First-principles data

At the r2SCAN+rVV10 level, OsC2O2I2 in P2_1/c shows a formation enthalpy of -0.59 eV/atom.
According to HSE06, LiCa3Cu12O16 in Fm-3 has a formation enthalpy of -1.13 eV/atom.
According to r2SCAN+rVV10, KLiBa2Th4N3F13 in Cmmm has a formation enthalpy of -3.73 eV/atom.
At the r2SCANh level, AgZn16Ge8Si8As31 in P1 shows a formation enthalpy of -0.24 eV/atom.
At the r2SCAN level, ordered CdIn0.5Ga0.5GeN3 in P2_1 shows a formation enthalpy of -0.17 eV/atom.
At the r2SCAN level, Ti16N15 in P4/mmm shows a formation enthalpy of -1.91 eV/atom.
According to r2SCAN+rVV10, Te24O49 in P1 has a formation enthalpy of -1.10 eV/atom.
According to r2SCAN, pucherite (bismuth vanadate) has a formation enthalpy of -2.11 eV/atom.
At the HSE06+D3 level, InRe7Te8Se8Cl32 in P1 shows a formation enthalpy of -0.65 eV/atom.
At the r2SCAN level, CsTaF6 (cesium hexafluorotantalate) in R-3 shows a formation enthalpy of -3.54 eV/atom.
According to r2SCAN, Sr4Sn2MoO10 in P21/c has a formation enthalpy of -2.58 eV/atom.
According to r2SCAN+U, Li2MnO2 in Ibca has a formation enthalpy of -2.00 eV/atom.
According to r2SCAN, TlZnB5O10 in Ibam has a formation enthalpy of -2.18 eV/atom.
According to r2SCAN, BaGeC2 in Cmcm has a formation enthalpy of -0.39 eV/atom.
At the r2SCAN level, Be8Ge8P15N in P1 shows a formation enthalpy of -0.32 eV/atom.
At the r2SCAN+rVV10 level, Tl4Y7UCl28 in P1 shows a formation enthalpy of -2.39 eV/atom.